First-principles data

[HSE06+BSE] lithium thallium chloride LiTlCl2 (Cmcm): lowest direct exciton binding energy = 0.666 eV, first bright exciton energy E_X = 4.018 eV, refractive index at 589 nm including excitonic effects = 2.196
[hybrid DFT (HSE06)] indium titanium aluminum antimonide In3TiAl2Sb6 (Pmm2): net magnetization = 0.08 Bohr magnetons per atom